Compound  System  Functional  Remark  Result
aqueous [Cr(HO2)2(H2O)4]⁺ ion  octahedral, quartet, ligand bound by 2 O, protonated at O ×2; ligand, in any protonation state: peroxide  ωB97M-V/SMD//B3LYP-D4 with no outer waters  -  intrinsic atomic orbital charge on Cr 1.50 e; mean intrinsic atomic orbital charge per HO2 ligand -0.56 e; mean intrinsic atomic orbital charge per water ligand 0.15 e; intrinsic atomic orbital charge on the most positive H 0.444 e; spin population on Cr 2.94
water-solvated [CrF3(H2O)3] complex  oct., spin mult. 4  ωB97M-V/SMD//B3LYP-D4 with no outer waters  a structure keeps a stray imaginary mode  intrinsic atomic orbital charge on Cr 1.61 e; mean intrinsic atomic orbital charge per F ligand -0.70 e; mean intrinsic atomic orbital charge per water ligand 0.16 e; intrinsic atomic orbital charge on the most positive H 0.441 e; spin population on Cr 2.84